Computed values

We ran DFT-PBEsol on AgPb4 (space group Ccce) and found that its computed band gap is 0.0 eV.
We ran DFT-PBEsol on a Hf atom occupying a Bi lattice site in pyroxene-type BiGaO3 (1 out of 8) and found that its net spin moment of the cell is 1 μB and its largest spin moment on one atom is 0.104 μB.
We ran DFT-r2SCAN on a Mo atom occupying a W lattice site (next to 8 Al and 4 Co) in tetragonal Al10 Co1 Cu1 W4 (space group P4/mmm) (6.25% Mo doping) and found that its density of states within about 0.4 eV of the Fermi level is 0.244 states/eV per atom, its spin polarisation near the Fermi level is -45.31 %, its net spin moment of the cell is 7.735 μB and its largest spin moment on one atom is 1.736 μB.
When the (001) surface of UPt (space group Cmcm) (6.0 Å film) is calculated with DFT-PBEsol, the surface energy is 1.7 J/m2.
When the (100) surface of BaMg2Ga6 (space group Immm) (6.5 Å film) is calculated with AM05, the density of states within about 0.2 eV of the Fermi level is 0.524 states/eV per atom.
We ran DFT-HSE06 on Zr2V3IrGa2 (space group Imm2) (remark: doubtful: it includes the strain energy of another functional's geometry) and found that its energy of formation is -0.3 eV/atom.
When the (100) surface of KAuTe2 (space group P4/mbm) (8.0 Å film) is calculated with DFT-HSE06, the ionization energy is 5.8 eV.
We ran HSE12s on an orthorhombic O5 Rb1 Sr2 Ta1(010) slab (space group Immm) (12.5 Å thin film) and found that its computed band gap is 3.2 eV.
When a neutral Sn vacancy (6-fold site) in monoclinic Ag2 La2 Sn3 (space group P21/m) (28-atom simulation cell) is calculated with DFT-r2SCAN, the mean outward shift of the defect site's first shell of neighbours is -0.250 Å and the largest shift of a host atom is 0.322 Å.
We ran optB88-vdW on a Ru atom occupying a Nb lattice site in lithium niobite (LiNbO2) (1 out of 8) (remark: doubtful: it includes the strain energy of another functional's geometry) and found that its substitution energy is 5.2 eV.
We ran rev-vdW-DF2 on a Te atom occupying a S lattice site in hexagonal Mo3 S2 Se6 W1 (space group P-6m2) (1 out of 6) and found that its lattice constant a is 3.282 Å, its lattice constant c is 26.03 Å, its mean distance from the doped site to its 3 nearest neighbours is 2.721 Å and its change in volume per atom is 1.929 %.
When a tetragonal Ag1 Co1 Hf4(110) slab (space group P4/mmm) (4.5 Å thin film) is calculated with DFT-PBEsol, the work function is 3.8 eV.
We ran DFT-HSE06 on Rh substituting for Si in FeSi2 (space group P4/mmm) (1 in 16) (remark: doubtful: it includes the strain energy of another functional's geometry) and found that its substitution energy is 0.1 eV.
We ran DFT-PBEsol on a neutral I vacancy (site 1 of 2) in a sheet of zirconium diiodide (36-atom simulation cell) and found that its ionization energy is 3.9 eV.
We ran DFT-r2SCAN on Sr3CaFe4O12 (space group P4/mmm) and found that its lattice constant a is 5.385 Å and its lattice constant c is 7.614 Å.
We ran DFT-r2SCAN on a Ru atom occupying a Ge lattice site in rutile germania (1 out of 8) (remark: doubtful: two programs disagree under PBEsol) and found that its largest spin moment on one atom is 1.245 μB.